First-principles data

B2 TiRu in #221, sheared by +6.75% between the [001] and [110] axes / PET-OMAD-S (machine-learned potential) (remark: without LO-TO splitting) / ω_max(Γ) 236 cm^-1
MgPtNiAl in #216 / DFT (LDA) (remark: without LO-TO splitting) / ω_max(Γ) 345 cm^-1